First-principles data

orthorhombic Ti$_{3}$TaSi$_{8}$ (space group C222) by DFT-LDA -> mean density of states in a window of roughly ±0.4 eV centred on E$_{F}$ 0.272 states/eV per atom
tetragonal BaSnO$_{2}$S (space group P4/mmm), at 4 GPa by DFT (PBEsol) -> mean atomic volume 17.2 Å3/atom